Task: estimate the r2SCAN+rVV10 result for a surface O atom (bonded to 2 Hf; accepting an H bond from N; 0.9 Å below the adsorbate-free surface's top heavy atom) beside reacted Sn(NMe2)4 (turned into C8H25N4Sn (with H from the slab, on Hf and N)) on aminated monoclinic HfO2(001), with 3.8 bridging NH2 and 3.8 bridging OH per nm² (coverage 0.95 per nm²) (remark: the surface is metastable, as it has a lower form; other products may be lower).
Answer: min. O-Hf bond distance 1.98 Å, longest O–Hf bond length 2.08 Å and H···acceptor distance of the hydrogen bond accepted from N 1.75 Å